Calculated properties

Crystal; Space group; Functional; Result
Ga4B6O15; #146; r2SCAN meta-GGA; "elastic tensor component C11 129 GPa; elastic tensor component C12 47.3 GPa; elastic tensor component C13 74.1 GPa; elastic tensor component C33 339 GPa; elastic tensor component C44 74.8 GPa; elastic tensor component C14 -13.4 GPa"
Li11Nb12O36; #1; HSE06 hybrid DFT; maximum magnitude of the atomic-sphere moment μ(O) 0.79 μ_B
MnCuAu2; #59; r2SCAN meta-GGA; "shortest Mn–Au bond length 2.71 Å; shortest Cu–Au bond length 2.73 Å"
Ba2Au7Ge; #115; r2SCAN meta-GGA; "volume-normalised absorption cross-section of a small spherical particle in water over 400–700 nm 22 μm²/μm³; volume-normalised absorption cross-section of a small spherical particle in water over 700–1350 nm 5.5 μm²/μm³"